Computed values

Pt4Cu3Sb (I4/mmm, #139) / r2SCAN meta-GGA / compression modulus 203 GPa
HfNbB2 (Amm2) / DFT-LDA / compression modulus 248 GPa
MnPd7 (Fm-3m, #225) / r2SCAN meta-GGA / compression modulus 175 GPa
chalcopyrite ZnGeAs2 (I-42d) / r2SCAN meta-GGA / compression modulus 70 GPa
Ti4CH3 (R-3m, #166) / r2SCAN meta-GGA / compression modulus 163 GPa
Cr8O21 (P-1, #2) / r2SCAN+U / compression modulus 29 GPa
Zr3As (P42/n, #86) / r2SCAN+rVV10 / compression modulus 126 GPa
Mg2Ag6Al (P42/mnm, #136) / r2SCAN meta-GGA / compression modulus 91 GPa